Computed values

Q: What does r2SCAN+rVV10 give for (dimethylamino)trimethylsilane adsorbed on clean Mo(110) surface (1.12 nm² supercell)?
A: The shortest distance from the molecule's N to the surface's Mo is 2.45 Å, the maximum relative elongation of the molecule's Si–N bonds on adsorption is 5 % and the adsorbate net charge from Bader analysis is -0.12 e.